Simulation summary

At the MACE-MPA-0+D3(BJ) (machine-learned potential) level, InN (11-20) (slab thickness = 7.1 Å) shows a surface energy per unit area of 1.60 J/m2.
At the DFT-PBEsol level, ordered Sn0.5Si0.5O2 (010) (Pc) (slab thickness = 10.7 Å) shows a surface energy per unit area of 0.75 J/m2.
At the DFT-PBE level, the (11-20) surface of TiNbCN (R3m) (6.1 Å film) (remark: doubtful: it includes the strain energy of another functional's geometry) shows a surface energy per unit area of 2.90 J/m2.
At the DFT-PBEsol level, rock salt SrSe (110) (slab thickness = 6.6 Å) shows a surface energy per unit area of 0.85 J/m2.
At the MACE-MPA-0 (machine-learned potential) level, zinc blende AlN (110) (slab thickness = 4.7 Å) shows a surface energy per unit area of 2.28 J/m2.
At the MACE-MPA-0 (machine-learned potential) level, ZrP2 (010) (Pnma) (slab thickness = 7.0 Å) shows a surface energy per unit area of 1.29 J/m2.
At the DFT-r2SCAN level, TaMoCN (11-20) (P3m1) (slab thickness = 5.9 Å) shows a surface energy per unit area of 2.57 J/m2.
According to PET-MAD-S 1.6 (machine-learned potential), the (010) surface of WMo3 (Immm) (8.9 Å film) has a surface energy per unit area of 3.12 J/m2.
At the RPBE level, CoNiGe2 (010) (Pmn2_1) (slab thickness = 21.3 Å) (remark: doubtful: it includes the strain energy of another functional's geometry) shows a surface energy per unit area of 1.85 J/m2.
According to PET-OMAD-S (machine-learned potential), YInN2 (110) (P4/mmm) (slab thickness = 11.9 Å) has a surface energy per unit area of 0.94 J/m2.
At the DFT-PBEsol level, Sr2PdO3 (001) (Immm) (slab thickness = 19.1 Å) shows a surface energy per unit area of 0.67 J/m2.
At the DFT-PBEsol level, B4N3P (010) (Cm) (slab thickness = 4.1 Å) (remark: doubtful: it includes the strain energy of another functional's geometry) shows a surface energy per unit area of 1.74 J/m2.